Calculated properties

formula, symmetry, system, functional, intragranular κ_lat along the a axis (grain size 100 nm) [W m⁻¹ K⁻¹], lattice thermal conductivity κL of an individual 100 nm crystallite along the b axis [W m⁻¹ K⁻¹], c-axis lattice thermal conductivity of a single 100 nm grain [W m⁻¹ K⁻¹]
W₂SmTlO₈, "C2/c, monoclinic", temperature: 300 K, r2SCAN, 1.7, 1.1, 2.1
LiBiF6, R-3, at 300 K, r2SCAN, 1.5, 1.5, 1.6
HgGa4Sb4Te, R3m, at 600 K, r²SCAN+rVV10, 1.6, 1.6, 0.46
Y₂OC₂N₄, "C2/c, monoclinic", temperature: 600 K, r2SCAN, 2.0, 2.0, 2.3
Al₂MnTe₄, "I4̄, tetragonal", temperature: 300 K, r²SCAN+rVV10, 2.4, 2.4, 3.0
ZrP2S6, P42/m, at 600 K, r2SCAN, 0.79, 0.79, 0.90
NbMg₂N₃, "C2/c, monoclinic", temperature: 300 K, r2SCAN, 13, 6.9, 14
RhYSr₃O₆, "R3̄c, rhombohedral", temperature: 300 K, r2SCAN, 3.5, 3.5, 6.3
TaS₄, "C2/c, monoclinic", temperature: 600 K, r²SCAN+rVV10, 4.7, 0.48, 0.56
wurtzite-derived MoZn₃N₄, -, temperature: 600 K, r2SCAN, 7.3, 6.6, 8.4
RuLaCa₂O₆, "P1̄, triclinic", temperature: 300 K, r2SCAN, 1.9, 1.9, 2.2
CdGe₂O₅, "P1̄, triclinic", temperature: 600 K, r2SCAN, 2.1, 1.9, 1.9
Ca₄AsPO, "I4mm, tetragonal", temperature: 300 K, r2SCAN, 1.8, 1.8, 1.2
CdBeSe2, I-42d, at 300 K, r2SCAN, 3.4, 3.4, 2.5
In₂Ca₅P₆, "Pbam, orthorhombic", temperature: 300 K, r2SCAN, 1.5, 1.5, 3.0
spodiosite-type Ca₂AsO₄Cl, -, temperature: 300 K, r2SCAN, 1.6, 2.8, 1.7